PET-OMAD-S+D3(BJ) (machine-learned potential) gives CuAu-ordered InGaSb2 [P-4m2] (+1% biaxial strain in the (001) plane) an E_strain of 1.205 meV per atom and an average of the two in-plane principal stresses (tension taken as positive) of 0.613 GPa. Stillinger-Weber (force field) predicts that HgZn2SeTe2 [P3m1, no. 156] (-1.2% biaxial strain in the (0001) plane) has an E_strain of 2.192 meV per atom and an average of the two in-plane principal stresses (tension taken as positive) of -1.089 GPa. LDA gives orthorhombic tridymite (silica) [C2221, no. 20] (-2.4% uniaxial strain along [100]) an E_strain of 1.490 meV per atom and a uniaxial tensile stress (negative in compression) of -1.533 GPa. PBEsol gives RuNiSi2 [P21, no. 4] (-1% uniaxial strain along [010]) an E_strain of 0.919 meV per atom and a uniaxial tensile stress (negative in compression) of -2.421 GPa. PBEsol gives BaSrHf2O6 [P4/mmm, no. 123] (+2% uniaxial strain along [001]) an E_strain of 5.158 meV per atom and a uniaxial tensile stress (negative in compression) of 5.880 GPa. PBE gives ScInO3 [R32] (-1.5% biaxial strain in the (0001) plane) an E_strain of 5.790 meV per atom and an average of the two in-plane principal stresses (tension taken as positive) of -4.841 GPa. Stillinger-Weber (force field) gives CdHgSeTe [R3m, no. 160] (+3% biaxial strain in the (0001) plane) an E_strain of 14.09 meV per atom and an average of the two in-plane principal stresses (tension taken as positive) of 2.394 GPa. EAM (force field) predicts that ordered W0.25Mo0.75 [P2/m, no. 10] (+1.5% biaxial strain in the (001) plane, other dimensions held) has an E_strain of 14.14 meV per atom and an average of the two in-plane principal stresses (tension taken as positive) of 9.276 GPa. PET-OMAD-S (machine-learned potential) predicts that SnSiGe2 [R3m] (+3% biaxial strain in the (0001) plane, other dimensions held) has an E_strain of 18.39 meV per atom and an average of the two in-plane principal stresses (tension taken as positive) of 3.749 GPa. PBEsol gives Ba2GaTaO6 [P4/mmm, no. 123] (+2.4% biaxial strain in the (100) plane) an E_strain of 13.56 meV per atom and an average of the two in-plane principal stresses (tension taken as positive) of 6.553 GPa. PBE predicts that Hf4CP4 [I4/mmm] (-1.2% biaxial strain in the (001) plane) has an E_strain of 3.827 meV per atom and an average of the two in-plane principal stresses (tension taken as positive) of -2.147 GPa. PBEsol gives In2GaSb3 [Imm2] (-0.8% uniaxial strain along [010]) an E_strain of 0.483 meV per atom and a uniaxial tensile stress (negative in compression) of -0.482 GPa. PW91 gives Ga3PAs2 [Imm2] (-2.25% uniaxial strain along [001]) an E_strain of 2.854 meV per atom and a uniaxial tensile stress (negative in compression) of -1.723 GPa. LAK predicts that ScRuGe [P-62m, no. 189] (-3.6% biaxial strain in the (0001) plane) has an E_strain of 37.42 meV per atom and an average of the two in-plane principal stresses (tension taken as positive) of -9.942 GPa. PET-OMat-S+D3(BJ) (machine-learned potential) gives rhombohedral bismuth selenide (+2% biaxial strain in the (0001) plane) an E_strain of 5.460 meV per atom and an average of the two in-plane principal stresses (tension taken as positive) of 1.502 GPa. SevenNet-0 (machine-learned potential) gives SnSi7C8 [Pm] (+3% shear strain between [010] and [100]) an E_strain of 3.392 meV per atom and a shear stress component of 3.232 GPa. PET-OMat-S (machine-learned potential) gives titanium dioxide [Pnma, no. 62] (-1.5% biaxial strain in the (001) plane) an E_strain of 0.842 meV per atom and an average of the two in-plane principal stresses (tension taken as positive) of -0.532 GPa. PET-OMat-S (machine-learned potential) predicts that In5Sn [C2/m, no. 12] (-0.75% biaxial strain in the (010) plane) (remark: doubtful: it relaxed to a cell whose proportions differ from the given one's by over 8%) has an E_strain of 0.566 meV per atom and an average of the two in-plane principal stresses (tension taken as positive) of -0.438 GPa. MACE-MPA-0 (machine-learned potential) gives Ge2N2O [Cmc21, no. 36] (-0.5% uniaxial strain along [001]) an E_strain of 0.209 meV per atom and a uniaxial tensile stress (negative in compression) of -0.951 GPa. PET-MAD-S 1.6 (machine-learned potential) gives YPtZn [I4mm, no. 107] (+1.5% shear strain between [001] and [100]) an E_strain of 0.247 meV per atom and a shear stress component of 0.335 GPa. PBEsol predicts that YScSi2O7 [C2, no. 5] (+1.2% biaxial strain in the (001) plane) has an E_strain of 2.389 meV per atom and an average of the two in-plane principal stresses (tension taken as positive) of 2.596 GPa. PET-OMat-S (machine-learned potential) gives a two-dimensional (2D) nanosheet of In3AlGa2Se6 (+1.2% biaxial strain in its plane) an E_strain of 2.136 meV per atom and an average in-plane stress (tensile positive) of 0.817 N/m. PBEsol predicts that ordered Cd0.5Zn0.5S [P3m1, no. 156] (+1% uniaxial strain along [0001]) has an E_strain of 0.576 meV per atom and a uniaxial tensile stress (negative in compression) of 0.993 GPa. PET-MAD-S 1.6+D3(BJ) (machine-learned potential) predicts that silver nitrite [Imm2, no. 44] (+1.2% uniaxial strain along [100]) has an E_strain of 0.109 meV per atom and a uniaxial tensile stress (negative in compression) of 0.263 GPa.